Computed values

r2SCAN predicts that the neutral point defect Va_Sn in triclinic calcium tin oxide CaSn₂O₅ [P1̄, No. 2] (Sn-rich chemical potentials, position 2i, (x, y, z) = (0.37, 0.74, 0.76)) has a defect formation enthalpy ΔH_f of 8.93 eV. r2SCAN gives the neutral point defect Va_N in monoclinic gallium aluminum nitride GaAl₃N₄ [Pm, No. 6] (N-rich growth, Wyckoff site 1b at x = 0.87, y = 0.5, z = 0.83) a defect formation enthalpy ΔH_f of 5.21 eV. r2SCAN+rVV10 predicts that the neutral point defect Va_Te in 3R-MoTe₂ (3a site (0, 0, 0.25), Te-rich conditions) has a defect formation enthalpy ΔH_f of 2.79 eV. r2SCAN gives the neutral point defect Va_Ti in orthorhombic silver chromium titanium sulfide AgCrTiS₄ [I2₁2₁2₁, No. 24] (Ti-rich chemical potentials) a defect formation enthalpy ΔH_f of 6.75 eV. r2SCAN gives the neutral point defect Va_Al in Ti₅Al₂C₃ MAX phase (Al-rich chemical potentials) a defect formation enthalpy ΔH_f of 2.93 eV. r2SCAN gives the neutral point defect Va_O in tetragonal Sc₂VO₄(AsO₄) [I4̄m2, No. 119] (O-rich chemical potentials, position 8i, (x, y, z) = (0.31, 0, 0.07)) a defect formation enthalpy ΔH_f of 2.67 eV. r2SCAN gives the neutral point defect Va_O in CaFe2O4-type BaGd₂O₄ (O-rich chemical potential, lattice site 4c, frac. coords. [0.38, 0.25, 0.52]) a defect formation enthalpy ΔH_f of 6.85 eV. r2SCAN gives a neutral Cd vacancy in CdAs [Pbca] (Cd-rich) a defect formation enthalpy ΔH_f of 1.31 eV. r2SCAN gives the neutral point defect Va_Al in cubic Laves phase ScAl₂ (Al-rich chemical potentials) a defect formation enthalpy ΔH_f of 2.11 eV. r2SCAN predicts that the neutral point defect Va_Zr in rhombohedral Zr₈C₅N₃ [R3̄m, No. 166] (Zr-rich chemical potential, lattice site 6c, frac. coords. [0, 0, 0.25]) has a defect formation enthalpy ΔH_f of 5.80 eV. r2SCAN+U gives the neutral point defect Va_Fe in orthorhombic YFeO₃ (Fe-rich chemical potentials) a defect formation enthalpy ΔH_f of 6.44 eV. r2SCAN predicts that the neutral point defect Va_Ba in hexagonal barium molybdenum selenide BaMo₃Se₃ [P6₃/m, No. 176] (Ba-rich chemical potentials) has a defect formation enthalpy ΔH_f of 2.26 eV. r2SCAN+U gives the neutral point defect Va_Bi in hexagonal bismuth chromium oxide Bi₂Cr₃O₈ [P6₃mc, No. 186] (2b position, (x, y, z) = (1/3, 2/3, 0), Bi-rich chemical potential) a defect formation enthalpy ΔH_f of 3.79 eV. r2SCAN predicts that a neutral O vacancy in La3Ir3O11 [Pn-3] (site 8e at 0.14 0.14 0.14, O-rich) has a defect formation enthalpy ΔH_f of 2.79 eV. r2SCAN+rVV10 predicts that a neutral Se vacancy in Ag2SnSe2S [Cmc21] (Se-rich) has a defect formation enthalpy ΔH_f of 1.04 eV. r2SCAN gives a neutral Nb vacancy in CaNb2O6 [Pbcn] (Nb-rich) a defect formation enthalpy ΔH_f of 13.90 eV. r2SCAN+U gives a neutral Fe vacancy in K2FeP2O7 [P-421m] (Fe-rich) a defect formation enthalpy ΔH_f of 3.68 eV. r2SCAN gives the neutral point defect Va_Ag in orthorhombic strontium silver germanide Sr₂AgGe₃ [Fmmm, No. 69] (Ag-rich chemical potentials) a defect formation enthalpy ΔH_f of 0.50 eV. r2SCAN gives the neutral point defect Va_Sn in inverse spinel Zn₂SnO₄ [Imma, No. 74] (Sn-rich chemical potentials) a defect formation enthalpy ΔH_f of 9.89 eV. r2SCAN gives the neutral point defect Va_B in stillwellite-type BaBAsO₅ (B-rich chemical potentials) a defect formation enthalpy ΔH_f of 8.81 eV. r2SCAN predicts that a neutral O vacancy in Ca3TeO6 [P21/c] (site 4e at 0.17 0.18 0.45, O-rich) has a defect formation enthalpy ΔH_f of 3.93 eV. r2SCAN predicts that the neutral point defect Va_O in orthorhombic SrSi₂O₅ [Cmce, No. 64] (Wyckoff site 8f, x = 0, y = 0.01, z = 0.76, O-rich chemical potential) has a defect formation enthalpy ΔH_f of 5.31 eV. r2SCAN gives a neutral Te vacancy in In2TeO6 [P321] (site 2d at 1/3 2/3 0.49, Te-rich) a defect formation enthalpy ΔH_f of 10.78 eV. r2SCAN gives the neutral point defect Va_Ti in orthorhombic Ti₃SiN [Cmcm, No. 63] (Ti-rich chemical potential, lattice site 4c, frac. coords. [0, 0.05, 0.25]) a defect formation enthalpy ΔH_f of 3.57 eV.